## thermal ALD cycle MoCl5 / purge / CH3CH2OH / purge for Mo on Mo(110), doses: 10 Pa for 2 s then 100 Pa for 10 s, with 5 s purges
a mean-field microkinetic model on r2SCAN+rVV10//rev-vdW-DF2 (worse than guessing on published processes) results
remark: this model missed its lab check; no growth of Mo, with solid MoCl2 favoured; that may be false, as this functional puts deposition too far uphill
net per-cycle Mo growth at 100 °C: 0.00 atoms/nm²
net per-cycle Mo growth at 200 °C: 0.00 atoms/nm²
net per-cycle Mo growth at 300 °C: 0.00 atoms/nm²
net per-cycle Mo growth at 400 °C: 0.00 atoms/nm²

## a rearranged form of amorphous Al2O3 with OH, after replacing 5.4 OH per nm² by Br, 1.11 nm² cell
r2SCAN+rVV10 results
remark: a rebuilt layer, which a real surface needn't reach; one patch of a glass that a learned potential made
initial mean Bader charge of surface Al later bonded to 1 added Br: 2.59 e
mean Bader charge of surface Al bonded to 1 added Br, after modification: 2.54 e
dbb(Al–O), mean over intact back bonds, before modification, surface Al bonded to 1 added Br: 1.841 Å
mean bond distance from surface Al carrying 1 added Br to its back-bonded O neighbors, intact bonds, after modification: 1.821 Å

## H2 adsorbate on a Sc/Si-terminated ScSi(010) slab (bulk axes c < a < b)
RPBE//rev-vdW-DF2 results
remark: the same calculation in rev-vdW-DF2 missed its lab check on binding energies
ΔG_ads (harmonic approximation, 200 °C, 10 Pa): 0.83 eV
ΔG_ads (harmonic approximation, 300 °C, 10 Pa): 1.01 eV
ΔG_ads (harmonic approximation, 400 °C, 10 Pa): 1.18 eV

## methylated silica glass (SiCOH) with three Si atoms for every two methyl groups (simulation cell Si27C18O45H54), reaction Si-O + HF → Si-F + H-O of one molecule with one Si-O bond, for one representative 1.63 Å Si–O bond, attacked Si coordinated by 3 O and 1 C, leaving O by 2 Si, Si–O–Si angle 145°
r2SCAN+rVV10 results
remark: barely checked against measurements; the glass is a bond-switching model; probably about 0.2 eV too low, to judge by coupled cluster on molecules
energy of the transition state with respect to the separated reactants (free molecule and glass): 0.91 eV
E_act with respect to the molecule's most favorable state next to the bond: 1.32 eV

## isolated neutral Li–Pd atom pair, zero of energy at infinitely separated atoms, lowest electronic state obtained
scalar-relativistic PBE0 results
remark: not checked against measurements
energy relative to the separated atoms at R = 0.35 Å: 818.4 eV
energy relative to the separated atoms at R = 0.4 Å: 572.9 eV
energy relative to the separated atoms at R = 0.45 Å: 410.1 eV
energy relative to the separated atoms at R = 0.5 Å: 300.2 eV
energy relative to the separated atoms at R = 0.6 Å: 170.6 eV
energy relative to the separated atoms at R = 0.7 Å: 102.1 eV

## amorphous In-Zn mixed oxide with a molar In-to-Zn ratio of 1:1, O atom (bonded to 4 In; 3.34 Å from the defect) at an O vacancy holding two H (charge +2; as one H on metal and a hydroxyl; the missing O was bonded to 4 In; nearest metals In at 2.0 Å, In at 2.1 Å, In at 2.4 Å, In at 2.6 Å and In at 3.5 Å)
LAK on r2SCAN geometries results
remark: such values missed their lab check; a learned potential made the glass
¹⁷O quadrupolar coupling constant C_Q: -2.93 MHz

## H interstitial in amorphous InGaZnO4 (cooling rate 270 K/ps), In–H–Zn bridge in charge state -1, In–H 1.75 Å, H–Zn 1.99 Å, min. H···O separation 2.52 Å
r²SCAN results
remark: a learned potential made the glass; this method's wavenumbers just missed their lab check
highest harmonic wavenumber of H: 1653 cm⁻¹
Bader charge on H: -0.38 e

## bare Si(100), with buckled dimers (p(2×2)) versus dried amorphous SiO2, with strained, exposed Si and 1.4 free OH per nm², initial uptake of SiH4 with no inhibitor, at 10 Pa precursor
transition-state theory on optB88-vdW//r2SCAN+rVV10 (no better than guessing on published processes) results
remark: r2SCAN+rVV10 missed its lab check on sticking probabilities; first steps on ideal surfaces, not a film's selectivity; one patch of a glass that a learned potential made; the limits are for a further step that takes 1 s or no time; the slab has a lower form; this approach missed its lab check on selectivity
lower bound on log₁₀ of the uptake rate on bare Si relative to that on dried SiO2 (T = 400 °C): 1.3
lower bound on log₁₀ of the uptake rate on bare Si relative to that on dried SiO2 (T = 500 °C): 1.1
lower bound on log₁₀ of the uptake rate on bare Si relative to that on dried SiO2 (T = 600 °C): 0.0
upper bound on log10 of the uptake rate ratio of bare Si to dried SiO2 at 400 °C: 2.9
upper bound on log10 of the uptake rate ratio of bare Si to dried SiO2 at 500 °C: 4.1
upper bound on log10 of the uptake rate ratio of bare Si to dried SiO2 at 600 °C: 5.3

## diamond (carbon), vanadium substitutional, relaxed off-site V configuration, +1 charge state
PBEsol (partly with r2SCAN force constants) + T-matrix results
remark: not checked against measurements; from a small supercell, whose images affect the defect strongly
phonon-scattering resonance frequency f_res: 9.2 THz

## Rh(CH2CHCH2)2(ads) → Rh(CH2CHCH2)(CH2CHCH)(ads) + H(ads) on RhAl(110) with mixed Al/Rh termination
RPBE//rev-vdW-DF2 results
remark: this method puts whole depositions too far uphill
ΔrE for separately adsorbed species: -0.55 eV

## wurtzite Al0.67Sc0.33N with 8.33% B on the cation sublattice, (0001) film, equibiaxial strain -2%, one SQS realization (Al28Sc16B4N48), lowest unconstrained path found for polarization switching in 48 f.u.
r2SCAN+rVV10 results
cell volume per cation at the saddle point: 22.33 Å3
(c/a)_TS: 1.603
computed band gap Eg (at the transition state): 2.99 eV

## CN_ads on ruthenium (10-11)
rev-vdW-DF2 results
Bader charge on the adsorbate (net): -0.88 e
ΔWF on adsorption, 0.93 nm² per adsorbate: 0.19 eV
highest harmonic wavenumber of the adsorbate: 1362 cm⁻¹